According to r2SCAN+rVV10, a surface Al atom (bonded to 3 O, and to Cl of the adsorbate; 0.3 Å above the adsorbate-free surface's top heavy atom; one of 3 alike) beside reacted SnCl4 (split into Cl3Sn (on Al and O) and Cl (on Al)) on clean α-Al₂O₃(0001) (θ = 0.73 nm⁻²) (remark: other products may be lower) has a min. Al-O bond distance of 1.68 angstrom, a longest Al-O bond distance of 1.80 angstrom and an Al–Cl bond length to the adsorbate of 2.36 angstrom.